Crystal & Symmetry & Functional & Result \\
\hline
AgSn & P63/mmc & DFT (r2SCAN) & electronic DOS in a window of about ±0.2 eV centered on the Fermi energy 0.352 states/eV per atom; Fermi velocity averaged over the Fermi surface 11.89 10⁵ m/s; relative energy E_rel vs. the CsCl-type polymorph -115.2 meV atom⁻¹ \\
Zr₃AlC & Pm-3m, no. 221 & LAK & electronic DOS in a window of about ±0.2 eV centered on the Fermi energy 0.404 states/eV per atom \\